PET-OMat-S (machine-learned potential) gives tetragonal Mg4AuGa (I422) (keeping the Mg4CuGa lattice) (remark: without LO-TO splitting) a highest Γ-point phonon frequency of 274 cm^-1.
r2SCAN meta-GGA gives hexagonal Hf2BiN (P6_3/mmc) a V/N of 18 Å³ per atom.
HSE06 hybrid DFT gives rhombohedral ordered Hg0.4Zn0.6S (R3m) (uniaxial strain ε = +1% along [11-20]) a mean transverse strain ε_trans of -0.317 %.
DFT-LDA predicts that Ga2STe2 (Imm2) (at 6 GPa) has a V/N of 24 Å³ per atom.
DD-RSH-CAM predicts that tetragonal Zn2PBr (P-4m2) has a computed E_gap of 2.7 eV.
r2SCAN meta-GGA predicts that trigonal ordered Mg0.75Zn0.25O (P3m1) (biaxially strained by -0.75% in the (0001) plane) has a directionally averaged lattice thermal conductivity κ_L at 300 K of 43.62 W m⁻¹ K⁻¹, a κ_lat ⊥ c at 300 K of 54.02 W m⁻¹ K⁻¹, a c-axis lattice thermal conductivity at 300 K of 22.82 W m⁻¹ K⁻¹ and a mean κ_lat of the monoisotopic crystal at T = 300 K of 47.65 W m⁻¹ K⁻¹.
CHGNet 0.3.0+D3(BJ) (machine-learned potential) predicts that monoclinic LiHgBr3 (C2/m) has a V/N of 28 Å³ per atom.
r2SCAN meta-GGA predicts that trigonal TiWSi2C4 (P3m1) has a density of electronic states g(E) within roughly 0.2 eV on either side of the Fermi level of 0.358 states/eV per atom.
TM gives cubic Pd7Co (Fm-3m) a net spin moment of 0.6 Bohr magnetons per atom.
CAM-B3LYP+SOC predicts that rhombohedral LaBiSc2O6 (R3) has a computed min. direct gap of 6.816 eV, a polycrystalline shear modulus in the Voigt-Reuss-Hill approximation of 63.36 GPa, an aggregate Young's modulus Y (VRH) of 159.8 GPa, a single-crystal elastic constant C11 of 247.3 GPa, a single-crystal elastic constant C12 of 109.7 GPa and a single-crystal elastic constant C13 of 51.34 GPa.
PET-OMat-S (machine-learned potential) gives cubic CrCo2Zn (Fm-3m) a lowest optical-branch frequency at the BZ center (negative for an imaginary mode) of 181.9 cm^-1.
r2SCAN meta-GGA gives Hg6SSeTe4 (P3m1) a computed E_gap of 0.0 eV.
SevenNet-0 (machine-learned potential) predicts that trigonal HgAlTeI (P3m1) (remark: doubtful: it relaxed to a cell whose proportions differ from the given one's by over 8%) has a V/N of 45 Å³ per atom.
DFT-LDA gives monoclinic In2Ga3P4Sb (Cm) an electron band mass of 0.05 m_e.
DD-r2SCANH gives Li2SnGeS4 (I-42m) a computed E_gap of 2.6 eV.
DFT-LDA predicts that orthorhombic In2Ga2P3Bi (Cmm2) has a lowest optical-branch frequency at the BZ center (negative for an imaginary mode) of 45.71 cm^-1.